r2SCAN meta-GGA predicts that F(i)-S(C) in 4H-silicon carbide (4H, q = -1, C site (4 × Si at 1.88–1.90 Å)) has a Bader charge of one Si atom 1.7 Å from the defect center of 2.74 e, an avg. Bader charge (2 Si sites, 2.2 Å from defect center) of 2.69 e, an avg. Bader charge (4 C sites, 2.6 Å from defect center) of -2.69 e, an avg. Bader charge (2 Si sites, 2.8 Å from defect center) of 2.75 e, a Bader charge of one Si atom 3.1 Å from the defect center of 2.71 e and a Bader charge of one Si atom 3.4 Å from the defect center of 2.09 e.